{"compound": "a-SiO2 with Si-CH3 species at an areal density of 4.1 nm⁻²", "system": "etch step (*O)2Si(CH3)2 + H2O(g) → (*O)Si(CH3)2(OH) + *OH (H2O breaking the Si-O back bond), fourfold-coordinated Si, initially 1.64/1.65 Å from its O neighbors and 1.84/1.85 Å from its C neighbors, 1.64 Å bond dissociates, 1.45 nm² simulation cell", "method": "r2SCAN+rVV10", "remark": "one patch of a glass that a learned potential made; one site of one small amorphous model; charges from the smooth valence density", "partial charge (Bader) on the reacting silicon at the transition state [e]": 3.01, "partial charge (Bader) on the reacting hydrogen at the transition state [e]": 0.71}